First-principles data

When erbium-doped tetragonal Hf0.5Zr0.5O2 (space group P42/nmc) with Er on 6.25% of its cation sites and compensating vacancies on 1.56% of its O sites (epitaxially strained to the (001) plane of the polar phase at -2% biaxial strain, in its own lowest-energy orientation, single Hf15Zr15Er2O63 SQS) is calculated with r2SCAN+rVV10, the mean Born charge of erbium is 3.98 e, the mean Born charge of hafnium is 5.29 e, the mean Born charge of zirconium is 5.42 e and the mean Born charge of oxygen is -2.68 e.